Crystal; Space group; System; Method; Remark; Result
clean Mo(110); -; "surface Mo atom (bonded to 10 Mo, and to Br and Ti of the adsorbate; 0.1 Å above the adsorbate-free surface's top heavy atom; one of 2 alike) beside intact adsorbed TiBr4, coverage 0.89 per nm²"; r2SCAN on r2SCAN+rVV10 geometries; "partly dissociated, with a bond stretched by over 18%; at best metastable, as a reacted form is lower"; "ground-state QTAIM charge of Mo 0.14 e; Bader charge on core-ionised Mo, counting the hole's positive charge -0.30 e"
protolysis of Hf(N(CH3)2)4 by HI in the gas phase, giving Hf(N(CH3)2)3I and HN(CH3)2; -; -; ωB97X-D3(BJ); -; "reaction entropy ΔS_r (298 K, 1 bar) 8.9 J/(mol K); ZPE contribution to the enthalpy of reaction 20.8 kJ mol⁻¹"
O monovacancy close to the am-SiO2/beta-Ga2O3(-201) heterointerface; -; 6.1 Å into the β-Ga2O3 from interface 2, at a site bonded to 4 Ga; TASK; "one site in one model; a metastable level in HSE06; the same calculation in HSE06 missed its lab check"; ε(+1/0) − E_VBM(β-Ga2O3) 2.02 eV
α-cristobalite SiO2(101) with 4.9 single silanols per nm²; -; "band of the bend of OH bonded to Si (mixed with the motion of the slab's own bonds; the lower in wavenumber of 2 such; one mode per cell) at the reacting site after the step O-SiMe3* + ZnEt2 → O-ZnEt* + SiMe3Et (earlier: SiMe3(NMe2) binds at O-H and loses NMe2 as HNMe2), 1.6 nm² cell"; DFT-PBEsol; "such values missed their lab check in r2SCAN+rVV10; the product may have lower forms; less sure, as it couples to atoms that were held"; harmonic frequency ω 847 cm-1
the reaction Ir(EtCp)(cod)* → Ir(cyclo[CCH2CH2CHCHCH2CH2CH])(EtCp)* + H* on Ir(211) precovered with 7.7 CO per nm²; -; 1.82 nm² cell, cod: 1,5-cyclooctadiene; harmonic transition-state theory on rev-vdW-DF2; "this method missed its lab check on clean surfaces' barriers; the barrier may be too high, as the path starts above the reactants' lowest state; any barrier to entering the layer is left out; may be too fast, as any rise to the separated fragments isn't counted"; log10(reaction probability per collision from the gas) at 300 °C, site blocking by the layer ignored -5.3
amorphous In-Ga-Zn-O (In:Ga:Zn = 2:1:2); -; "17 O atoms (those within 4 Å of the defect) at an O vacancy holding two H (charge 0; as two H on metals; the missing O was bonded to 2 In and 1 Zn; nearest metals Zn at 2.0 Å, In at 2.1 Å, Zn at 2.9 Å, In at 3.1 Å and Zn at 3.4 Å)"; DFT-r2SCAN; "not checked against measurements; a learned potential made the glass; includes a lasting rearrangement of the glass"; mean O 1s ΔBE (initial state, same atoms, defective minus defect-free) 0.03 eV
Ru-Al compound Ru2Al3; I4/mmm; platinum-on-ruthenium substitution, rich limits set by the pure elements or spontaneous vacancies, ignoring other compounds; PBEsol on r2SCAN geometries; not checked against measurements; "defect formation energy of dissolved Pt, Ru-rich chemical potentials, bulk Pt reference -0.96 eV; defect formation energy of dissolved Pt, Al-rich chemical potentials, bulk Pt reference -2.63 eV"
wurtzite GaN; -; complex of an aluminum-on-gallium substitution and an iron-on-gallium substitution, net spin 5 μB at charge 0 and 4 μB at charge -1; HISS; such barriers missed their lab check, and real ones can be far lower; "ΔE_b for electron capture, q = 0 (classical, from potential energy curves along the configuration coordinate) 0.22 eV; nonradiative electron capture barrier in the Marcus approximation, charge state 0 before capture 0.19 eV; hole capture barrier E_b (classical, CCD, initial charge state q = -1) 1.80 eV; non-radiative hole-capture barrier by Marcus theory, starting from charge state -1 1.78 eV"
the reaction Rh(acac)(cod)* → Rh(CH3C(O)CHC(CH2)O)(cod)* + H* on Rh(111) precovered with 23.5 B per nm²; -; 1.57 nm² cell, acac: acetylacetonate, cod: 1,5-cyclooctadiene; harmonic transition-state theory on RPBE//rev-vdW-DF2; "the layer has a lower arrangement that the search missed; the surface itself rearranges; the search may have missed a lower arrangement of the layer; may be too fast, as any rise to the separated fragments isn't counted"; log10 of the reactive sticking probability at 300 °C -17.6
clean Si(001)-(2×1) surface; -; band of the Ge-H stretch of GeH bonded to three Si (one mode per cell) at the reacting site after the step H2O(g) → OH* + H* (at the two atoms of one dimer (bare Si and bare Ge)), 2.4 nm² cell; DFT-PBEsol; "not checked against measurements; the product may have lower forms; rough, from few k-points"; integrated IR absorption intensity per cell, summed over both in-plane polarisations 65 km/mol
product complex of the gas-phase protolysis Rh(CH2CHCHCH2)Cp + CH3SH → Rh(CH2CHCHCH2)(CH3S) + CpH; -; singlet; ωB97X-D3(BJ); -; "S − S(separated reactants) at 298 K and 1 bar -183.5 J/(mol K); net Hirshfeld charge on the first reactant moiety 0.25 e"
cubic Y2O3; Ia-3; Hf on Y's site next to a vacancy of Y, charge -1, spin 1/2, on the Y site with 6 O at a mean 2.28 Å and the Y site with 6 O at a mean 2.28 Å, about C1 symmetry, nucleus: O with 4 Y at 2.27 to 2.37 Å, 2.76 Å from the atom with the most spin; DFT-HSE06; this charge is never the stable one; "smallest-magnitude principal value of the ¹⁷O hyperfine tensor 1.31 MHz; principal component of A(¹⁷O) with the second-largest magnitude 1.36 MHz; oxygen-17 hyperfine interaction tensor eigenvalue farthest from zero -21.2 MHz; core contribution to the ¹⁷O Fermi contact term 6.25 MHz"
amorphous In-Ga-O with In:Ga = 2:1; -; "O atom (bonded to 2 In and 1 Ga; to 3 In and 1 Ga without the defect; 2.30 Å from the defect) at an O vacancy (charge 0; the missing O was bonded to 4 In; nearest metals In at 1.8 Å, In at 2.1 Å, In at 2.3 Å, In at 2.7 Å and Ga at 3.7 Å)"; DFT-r2SCAN; "such values missed their lab check; a learned potential made the glass"; "¹⁷O quadrupole coupling C_Q (eQV_zz/h) 5.04 MHz; asymmetry parameter of the nuclear quadrupole interaction 0.13"
Sc2O3 glass; -; one Ne atom, at one cell's bottleneck, in a ring of 3 Sc and 3 O atoms, centred 1.8 Å from the nearest atom of the undisturbed glass, closest contact Ne to O 2.15 Å; r2SCAN+rVV10; a learned potential made the glass; "hop length d over the migration barrier 3.6 Å; max net atomic shift over the hop (glass atoms only) 0.3 Å; saddle-point energy of that single hop relative to its higher-energy endpoint (lower-precision settings) 1.45 eV; diffusion barrier of that individual hop from its more stable site, with coarser settings 1.66 eV"
gaseous Sc(NH2)2; -; name: diamidoscandium; binary-encounter-Bethe (BEB) theory on G0W0 levels//ωB97X-D3(BJ); not checked against measurements; "k_iz (Maxwellian, T_e = 2 eV) 1.6e-15 m³/s; k_iz (Maxwellian, T_e = 3 eV) 6.8e-15 m³/s; k_iz (Maxwellian, T_e = 5 eV) 2.7e-14 m³/s; k_iz (Maxwellian, T_e = 10 eV) 9.9e-14 m³/s"
breaking of the silicon-silicon bond in Si(SiH3)F2-SiH3 (a molecular model of silicon) by the F⁻ ion in water; -; 4 further explicit waters, etchant at 1 mol/L, associative path; B3LYP-D4/C-PCM; this method missed its lab check; free energy rise between the two structures that determine the ωB97M-V barrier (25 °C) 69.6 kJ mol⁻¹
hydroxylated (0001) surface of α-Al2O3 with OH coverages of 5.1 nm⁻² (terminal) and 5.1 nm⁻² (bridging); -; "C atom (in C6H8N, which has no bond to the surface; bonded to 2 C and N) of reacted aniline (turned into C6H8N (with H from the slab, with no bond to the surface)), coverage 0.73 per nm²"; r2SCAN ΔSCF on r2SCAN+rVV10 geometries; "not checked against measurements; other products may be lower"; "C 1s core-electron binding energy shift (ΔCEBE) relative to C bonded to N and 2 C in an isolated aniline molecule 0.93 eV; initial-state part of the C 1s shift (relative to C bonded to N and 2 C in gaseous aniline) 1.76 eV; final-state (screening) part of the C 1s shift (relative to C bonded to N and 2 C in gaseous aniline) -0.83 eV"
gas-phase insertion MoHCp(CO)3 + SiCl2 → Mo(SiHCl2)Cp(CO)3; -; -; PBE0-D3(BJ)//ωB97X-D3(BJ); the same calculation in ωB97M-V missed its lab check on activation energies; singlet TS enthalpy relative to isolated reactants (T = 298 K) 20.7 kJ mol⁻¹
transfer of one hydrogen atom from HCOOH* to the surface, leaving COOH*, on Ru(0001) initially covered with 1.3 Cp rings/nm²; -; 1.59 nm² cell; RPBE//rev-vdW-DF2; not checked against measurements; reaction energy relative to isolated adsorbed species, without coadsorbate interactions -0.56 eV
hydroxylated monoclinic HfO2(-111), with 2.3 terminal OH and 2.3 bridging OH per nm²; -; "C atom (bonded to H, 2 C and Hf; one of 10 alike) of intact adsorbed HfCp2Cl2, coverage 0.76 per nm²"; PBEsol ΔSCF on r2SCAN+rVV10 geometries; its lab check passed, but had no case like this; C 1s binding energy (referenced to the vacuum level of the adsorbate-free surface, calibrated to one measured line) 289.66 eV
Si3N4/Si(001); -; "Si atom (bonded to 4 Si at 2.36 to 2.51 Å; 4.2 Å from the defect's centre; 8.1 Å into the Si from the other interface) at interstitial H (charge -1; 8.1 Å into the Si from the interface) in a stack"; DFT-HSE06; one small model of the interface; q_IAO(Si) in the ground state -0.12 e
amorphous Ga-Zn oxide (Ga:Zn = 1:2); -; "Ga atom (bonded to 4 O; 3.76 Å from the defect) at an O vacancy with one H 2.6 Å away (charge -1; as H on metal; the missing O was bonded to 4 Zn; the metals nearest to the vacant site are Zn at 1.5 Å, Zn at 1.6 Å, Zn at 1.8 Å, Zn at 2.1 Å and Zn at 3.5 Å)"; HSE06 on r2SCAN geometries; "such values missed their lab check; a learned potential made the glass; metals trap two of the electrons, and in HSE06 such forms are almost never as stable as charge +1"; quadrupole interaction constant C_Q of the ⁷¹Ga nucleus 19.9 MHz
amorphous In-Ga-Zn-O (In:Ga:Zn = 3:1:1); -; "O atom (bonded to 3 In; 3.08 Å from the defect) at interstitial H (charge -1; as a hydroxyl; nearest metals Ga at 2.5 Å, In at 2.6 Å, In at 2.6 Å, Ga at 2.6 Å and In at 3.1 Å)"; DFT-r2SCAN; "not checked against measurements; a learned potential made the glass; metals trap two of the electrons, and in HSE06 such forms are almost never as stable as charge +1; without the cell's charged background, about 0.2 eV higher per unit of positive charge; with the core hole its sign may differ"; "O 1s XPS binding energy shift (initial-state approximation) referenced to the mean of all O sites in the defect-free film -0.15 eV; initial-state O 1s core-level binding energy shift relative to the same atom in the defect-free structure -0.01 eV"
aqueous Si-Si bond cleavage of SiH(OH)-Si by water with NH3 assisting, ten-atom silicon cage capped with H, edge site, as on the (100) face (cluster model); -; 3 further explicit waters, etchant at 1 mol/L, direct path with no adduct; r2SCAN-D4/SMD//B3LYP-D4; this method missed its lab check; "relative Gibbs energy of the pre-reactive complex (25 °C, separated reactants as zero) 5.3 kJ mol⁻¹; free-energy barrier from the infinitely separated reactants to the first TS at 25 °C (Si–O bond formation, Si–Si bond rupture and H transfer) 36.1 kJ mol⁻¹; ΔG of the intermediate vs. separated reactants (bond broken, new group bound to the center, 25 °C) 12.2 kJ mol⁻¹; Gibbs free energy change from the isolated reactants to the second transition state (hydrogen transfer) at 25 °C 15.0 kJ mol⁻¹; Gibbs free energy change from the separated reactants to the product complex at 25 °C -63.1 kJ mol⁻¹"
aqueous oxidation of the Si-H bond of Si-H at a corner of a ten-atom cage cut from silicon and capped with H, as on a (111) face (a cluster model of silicon) by H2O2 with NH3; -; 3 further explicit waters, etchant at 1 mol/L, its parts already together, multistep oxidation; ωB97M-V/SMD//B3LYP-D4; this method missed its lab check; "relative Gibbs energy of the pre-reactive complex (25 °C, separated reactants as zero) 25.3 kJ mol⁻¹; ΔG_TS1 relative to the sum of the isolated reactants (Si–O bond making, T = 25 °C) 62.0 kJ mol⁻¹; Gibbs free energy of the intermediate (adduct) relative to the separated reactants at 25 °C 55.1 kJ mol⁻¹; Gibbs free energy change from the separated reactants to the product complex at 25 °C -376.4 kJ mol⁻¹"
AlN(10-10) whose top Al and N atoms carry one OH and one H respectively, after adsorbing 6.5 HCl per nm²; -; removal of one surface atom as NH3(g), 0.93 nm² cell; HSE06//r2SCAN+rVV10; "not checked against measurements; a rebuilt layer, which a real surface needn't reach; an upper bound; the starting surface has a lower form"; energy of removal at the most favourable site found, using surface ligands where any are needed 0.52 eV
amorphous In-Zn oxide (In:Zn = 2:1); -; "O atom (bonded to 4 In; 3.77 Å from the defect) at an O vacancy holding one H (charge +1; as H on metal; the missing O was bonded to 1 In and 2 Zn; nearest metals Zn at 1.9 Å, In at 1.9 Å, Zn at 2.4 Å, In at 3.4 Å and In at 3.5 Å)"; DFT-r2SCAN; "not checked against measurements; a learned potential made the glass; without the cell's charged background, about 0.2 eV higher per unit of positive charge; with the core hole its sign may differ"; "O 1s XPS binding energy shift (initial-state approximation) referenced to the mean of all O sites in the defect-free film 0.41 eV; initial-state O 1s core-level binding energy shift relative to the same atom in the defect-free structure -0.16 eV"
wurtzite AlN(0001) capacitor with short-circuited W(110) electrodes; -; 8 cation planes thick, bcc W strained to fit the film, abrupt single-domain model, polarized from bottom to top, with one N vacancy in the layer of cation plane 5 from the bottom, one per 42 Å², neutral cell; r2SCAN+rVV10; not checked against measurements; "E_f(vacancy) (vs. N2 at 0 K, uncorrected) 5.98 eV; number of electrons accepted from the defect by the atoms of the bottom electrode itself, from Bader charge analysis 0.24; defect-induced Bader electron gain of the top electrode's own atoms 0.12"
Zr; P63/mmc; Na on Zr's site; PBEsol on r2SCAN geometries; not checked against measurements; Na defect formation energy (reference: elemental bulk Na) 1.66 eV
polar orthorhombic (Pca21) Hf0.5Zr0.5O2 with N on 3.12% of the anion sites and compensating vacancies on 1.56% of the O sites; -; (111) film at 0% biaxial strain, one quasi-random Hf16Zr16O61N2 cell, lowest unconstrained path found for polarization reversal in 32 formula units; HSE06 on r2SCAN+rVV10 geometries; not checked against measurements; polarization reversal barrier 44.1 meV per formula unit
SrF2(111); -; reaction Sr(C2H5)2* → Sr vacancy + Sr(C2H5)2(g) at a top Sr atom (originally bonded to 7 F), 1.29 nm² cell; rev-vdW-DF2//r2SCAN+rVV10; not checked against measurements; etch product desorption energy 5.35 eV
tetragonal SrTiO3; I4/mcm; Os on Ti's site, charge +1, spin 3/2, about C1 symmetry, nucleus: Ti with 6 O at 1.87 to 2.04 Å, 3.93 Å from the atom with the most spin, mean of 3 alike; r2SCAN on HSE06 geometries; "not checked against measurements; some of the distortion may be the host's own"; ⁴⁷Ti quadrupolar coupling constant 9.21 MHz